First-principles data

crystal; case; method; minimum O-Cu distance between adsorbate O and surface Cu [angstrom]
CF3CH2OH adsorbed on the bare (111) facet of Cu; coverage 1.14 per nm², intact; rev-vdW-DF2; 2.32